DFT results

Y6Se3S2 (R-3m) / r²SCAN+rVV10 / ratio of absorption cross-section to particle volume for a small sphere suspended in water at wavelengths of 400 to 700 nm 44 μm²/μm³ / ratio of absorption cross-section to particle volume for a small sphere suspended in water at wavelengths of 700 to 1350 nm 6.7 μm²/μm³
Mg2Cu2AgZn5 (P4/mbm) / r²SCAN / ratio of absorption cross-section to particle volume for a small sphere suspended in water at wavelengths of 400 to 700 nm 12 μm²/μm³ / ratio of absorption cross-section to particle volume for a small sphere suspended in water at wavelengths of 700 to 1350 nm 1.9 μm²/μm³
MnCu2Al3 (P4/mmm) / r²SCAN / ratio of absorption cross-section to particle volume for a small sphere suspended in water at wavelengths of 400 to 700 nm 12 μm²/μm³ / ratio of absorption cross-section to particle volume for a small sphere suspended in water at wavelengths of 700 to 1350 nm 4.3 μm²/μm³
Y5In4Ga (P4/mmm) / r²SCAN / ratio of absorption cross-section to particle volume for a small sphere suspended in water at wavelengths of 400 to 700 nm 14 μm²/μm³ / ratio of absorption cross-section to particle volume for a small sphere suspended in water at wavelengths of 700 to 1350 nm 3.9 μm²/μm³
Cu3Se2 (R3m) / r²SCAN / ratio of absorption cross-section to particle volume for a small sphere suspended in water at wavelengths of 400 to 700 nm 11 μm²/μm³ / ratio of absorption cross-section to particle volume for a small sphere suspended in water at wavelengths of 700 to 1350 nm 24 μm²/μm³
Ta4WMn5 (P4/mmm) / r²SCAN / ratio of absorption cross-section to particle volume for a small sphere suspended in water at wavelengths of 400 to 700 nm 7.1 μm²/μm³ / ratio of absorption cross-section to particle volume for a small sphere suspended in water at wavelengths of 700 to 1350 nm 2.3 μm²/μm³
Cu3Au8Al2 (Cmmm) / r²SCAN / ratio of absorption cross-section to particle volume for a small sphere suspended in water at wavelengths of 400 to 700 nm 24 μm²/μm³ / ratio of absorption cross-section to particle volume for a small sphere suspended in water at wavelengths of 700 to 1350 nm 1.2 μm²/μm³
Ca3TaNb3N8 (R-3m) / r²SCAN / ratio of absorption cross-section to particle volume for a small sphere suspended in water at wavelengths of 400 to 700 nm 7.1 μm²/μm³ / ratio of absorption cross-section to particle volume for a small sphere suspended in water at wavelengths of 700 to 1350 nm 14 μm²/μm³
ScNbSb (I4/mmm) / r²SCAN / ratio of absorption cross-section to particle volume for a small sphere suspended in water at wavelengths of 400 to 700 nm 18 μm²/μm³ / ratio of absorption cross-section to particle volume for a small sphere suspended in water at wavelengths of 700 to 1350 nm 5.5 μm²/μm³
HfTa2Ga2 (P4/mbm) / r²SCAN / ratio of absorption cross-section to particle volume for a small sphere suspended in water at wavelengths of 400 to 700 nm 13 μm²/μm³ / ratio of absorption cross-section to particle volume for a small sphere suspended in water at wavelengths of 700 to 1350 nm 6.7 μm²/μm³
Ca2PdAuAs2 (P-6m2) / r²SCAN / ratio of absorption cross-section to particle volume for a small sphere suspended in water at wavelengths of 400 to 700 nm 17 μm²/μm³ / ratio of absorption cross-section to particle volume for a small sphere suspended in water at wavelengths of 700 to 1350 nm 9.0 μm²/μm³
SrNi5B2 (Immm) / r²SCAN / ratio of absorption cross-section to particle volume for a small sphere suspended in water at wavelengths of 400 to 700 nm 17 μm²/μm³ / ratio of absorption cross-section to particle volume for a small sphere suspended in water at wavelengths of 700 to 1350 nm 4.0 μm²/μm³
CrMnPd4Ga2 (P4/mmm) / r²SCAN / ratio of absorption cross-section to particle volume for a small sphere suspended in water at wavelengths of 400 to 700 nm 16 μm²/μm³ / ratio of absorption cross-section to particle volume for a small sphere suspended in water at wavelengths of 700 to 1350 nm 5.3 μm²/μm³
Fe5Ni2Ir (I4/mmm) / r²SCAN / ratio of absorption cross-section to particle volume for a small sphere suspended in water at wavelengths of 400 to 700 nm 14 μm²/μm³ / ratio of absorption cross-section to particle volume for a small sphere suspended in water at wavelengths of 700 to 1350 nm 5.1 μm²/μm³
HfTa4Mn5 (P4/mmm) / r²SCAN / ratio of absorption cross-section to particle volume for a small sphere suspended in water at wavelengths of 400 to 700 nm 6.9 μm²/μm³ / ratio of absorption cross-section to particle volume for a small sphere suspended in water at wavelengths of 700 to 1350 nm 2.9 μm²/μm³
Sr2InSn2 (C2/m) / r²SCAN / ratio of absorption cross-section to particle volume for a small sphere suspended in water at wavelengths of 400 to 700 nm 12 μm²/μm³ / ratio of absorption cross-section to particle volume for a small sphere suspended in water at wavelengths of 700 to 1350 nm 4.6 μm²/μm³